Formula & Case & Functional & Remark & Etch product desorption energy [eV] \\
\hline
rutile-structured SnO$_{2}$(110) after surface fluorination to 9.3 F/nm² & reaction Sn(TMEDA)* + 4 F* → Sn vacancy + SnF4(TMEDA)(g) (TMEDA = tetramethylethylenediamine) at a top Sn atom (originally bonded to 5 O and 1 F), 1.29 nm² cell & rev-vdW-DF2//r²SCAN+rVV10 & not checked against measurements; a state may be metastable; its electronic state is in doubt; sensitive to the slab's thickness & 2.59 \\
fluorinated m-HfO$_{2}$($\bar{1}$11) with 18.3 F/nm² & reaction HfH3* + F* → Hf vacancy + HfH3F(g) at a top Hf atom (originally bonded to 6 F; already out on the surface, 6.3 Å from its lattice site), in a rebuilt form of the surface, 1.31 nm² cell & ωB97M-V//r²SCAN+rVV10 & not checked against measurements; includes a rearrangement of the surface; the surface has many rebuilt forms, and lower ones may exist; the surface is metastable, as it has a lower form & 3.20 \\